Simulation summary

ZnIr<sub>2</sub>V in P4/mmm, No. 123, (001)-plane biaxial strain: -2%
functional: AM05
average DOS within approximately ±0.2 eV of the Fermi level: 0.793 states/eV per atom
average band velocity magnitude at E<sub>F</sub>: 4.945 10⁵ m/s
E(ε) − E(0): 9.132 meV per atom
avg. in-plane stress (+ = tension): -5.203 GPa

Y2GaCu3O6 in C2/m
functional: MACE-MPA-0 (machine-learned potential)
E<sub>f</sub>: -2.1 eV per atom

hafnium zirconium tin telluride (HfZrSnTe₆) in No. 149
functional: HSE06+D3(BJ)
calculated band gap: 0.0 eV

Zn<sub>2</sub>Cd<sub>4</sub>SeS<sub>3</sub>Te<sub>2</sub> in C2, No. 5
functional: Stillinger-Weber (force field)
atomic volume: 26 A^3/atom